Calculations on a surface Ga atom (bonded to 3 O, and to C of the adsorbate; 0.1 Å above the adsorbate-free surface's top heavy atom) beside reacted GaMe3 (split into C2H6Ga (on O) and CH3 (on Ga)) on clean β-Ga2O3(010) surface (coverage 0.73 per nm²) with HSE06 ΔSCF on r²SCAN+rVV10 geometries (remark: its lab check passed, but had no case like this; the surface is metastable, as it has a lower form; other products may be lower) yield a Ga 2p3/2 binding energy shift relative to the substrate peak of -0.53 eV. Calculations on Mg_4 on clean MgO(100) (lowest form found, unreacted with the surface) with PBEsol (remark: the same calculation in r2SCAN+rVV10 missed its lab check; a larger cell may hold a lower, longer shape) yield an island binding energy per atom with respect to well-separated adatoms (> 0 if bound) of 0.28 eV, an adatom detachment energy (one atom, final state an isolated adatom) of 0.64 eV, an energy per metal atom referenced to the bulk phase of the metal of 0.96 eV, an energy released per atom on forming the adsorbed cluster from free gas-phase atoms (positive if exothermic) of 0.75 eV and a ΔE of fission into supported clusters of size 2 and 2 of 0.95 eV. With HSE06, we obtain for barium on the gallium site in indium gallium zinc oxide (ZnInGaO4) (R3m, no. 160) (with the pure elements as reservoirs) (remark: not checked against measurements) a formation energy in the +1 charge state with the Fermi level at the valence band maximum of 2.90 eV. Calculations on Al on Zr's site next to C on O's site in HfZrO4 (Pc) (polar orthorhombic phase, Hf and Zr in alternate (001) planes, charge 0, spin 1/2, on the O site with 1 Hf and 2 Zr at a mean 2.11 Å, about C1 symmetry, nucleus: Zr with 7 O at 2.11 to 2.29 Å, 3.09 Å from the atom with the most spin) with DD-PBE0 on HSE06 geometries yield a ⁹¹Zr quadrupole coupling constant CQ of 15.6 MHz and a N↑ − N↓ in the atom's Voronoi cell of 0.010 electrons. Calculations on a complex of boron on the aluminum site and carbon on the nitrogen site in w-aluminum nitride (charge +2, spin 1/2, about Cs symmetry, nucleus: Al with 4 N at 1.88 to 1.93 Å, 4.97 Å from the atom with the most spin, mean of 2 alike) with DD-PBE0 on HSE06 geometries (remark: the sign means little, as η is near 1) yield a ²⁷Al quadrupolar coupling constant of 2.38 MHz. With HSE06, we obtain for N_O near the Al2O3/GaN(0001) interface (1.1 Å into the amorphous Al2O3 from interface 1, the Ga face, (0001), of GaN against Al2O3, at a site bonded to 2 Al + 1 Ga) (remark: one site in one model) a total spin magnetic moment (q = -1) of 0.00 μ_B, a distance from the N atom to its nearest bonded neighbor, Al, in the -1 charge state of 1.782 Å and an IAO charge on the nitrogen atom (q = -1) of -1.04 e. Calculations on Ar at a vacancy trap on the N sublattice of tungsten mononitride (WN) (Pm-3m, no. 221) (Ar next to 4 W and 8 N) with r2SCAN yield a q_Bader(Ar) of -0.22 e and an Ar Bader volume of 13.8 Å³. With r²SCAN+rVV10, we obtain for a Hf atom (bonded to 3 N and 5 C, and to O of the surface) of intact adsorbed HfCp(NMe2)3 on bare Cu2O (111) substrate (coverage 0.81 per nm²) (remark: another termination may be more stable; the surface is metastable, as it has a lower form; partly dissociated, with a bond stretched by over 18%) a Hf-N bond length (min) of 2.05 Å, a longest Hf–N bond of 2.45 Å, a Hf-C bond length (min) of 2.49 Å, a longest Hf–C bond of 2.56 Å, a d(Hf–O_surf) of 2.09 Å and a height h above the top non-H atom of the adsorbate-free slab of 2.1 Å. With r²SCAN ΔSCF on r²SCAN+rVV10 geometries, we obtain for a C atom (bonded to 3 H and N; one of 4 alike) of intact adsorbed Hf(NEtMe)4 on bare Cu(111) (coverage 0.67 per nm²) (remark: its lab check passed, but had no case like this) a C 1s binding energy (referenced to the Fermi level, calibrated to one measured line) of 285.32 eV. With r²SCAN+rVV10 on r²SCAN geometries, we obtain for an Ru atom inserted into amorphous La2Hf2O7 (charge 0, mean over cells' lowest sites) (remark: not checked against measurements; a learned potential made the glass) an E_sol vs. bulk Ru of 2.79 eV and a solution energy relative to a free Ru atom of -3.88 eV. Calculations on an O atom (bonded to 3 Al at 1.75 to 1.87 Å; 2.9 Å from the defect's centre; 2.8 Å into the amorphous Al2O3 from the interface) at an O vacancy (charge +2; 0.8 Å into the amorphous Al2O3 from the interface) in a stack of Al2O3 on cation-terminated In0.5Ga0.5As(001) with r²SCAN ΔSCF on HSE06 geometries (remark: atoms' shifts narrowly missed their lab check; one small model of the interface; the alloy is an ordered stand-in; atoms move off their sites) yield an O 1s BE shift vs. the same atom without the defect of 0.98 eV. Calculations on the reaction O-BH2* + NH3 → O-BH(NH2)* + H2 (co-reactant's ligand exchange; following O-H* + BH3 → O-BH2* + H2; the grafted B is bonded to one O of the surface) on (101) face of α-cristobalite (SiO2) bearing 4.9 single silanols (≡Si–OH) per square nanometre (1.63 nm² cell) with r²SCAN+rVV10 (remark: charges from the smooth valence density) yield a net Bader charge of the reacting O at the TS of -1.51 e, a net Bader charge of the reacting B at the TS of 2.12 e and a net Bader charge of the reacting N at the TS of -1.54 e.